Compound & Space group & System & Theory & Result \\
\hline
Ni3Pt & I4/mmm & alternating spin-up and spin-down (100) planes & PBEsol & density of states within about 0.4 eV of the Fermi level 2.031 states/eV per atom; largest spin moment on one atom 0.000 μB; energy relative to the ferromagnetic start 39.35 meV per Ni atom \\
FeCoPd4Ni5 & Cm & - & HSE06 & net magnetic moment 1.03 μB/atom \\